CdPb5S2Se4 (P1, no. 1) was studied in r2SCAN (remark: doubtful: two programs disagree under PBEsol), where its mass per unit volume equals 7.607 g/cm3. Within r2SCAN, NaLuAs2O6 (R3, no. 146) is found to have a theoretical energy gap of 1.5 eV. Ba2ReH7 (Cm) was studied in r2SCAN, where its static k value equals 11. Within PET-OMat-S+D3(BJ) (machine-learned potential), I3BrCl4 (Pm, no. 6) is found to have a ΔE_f of -0.5 eV per atom.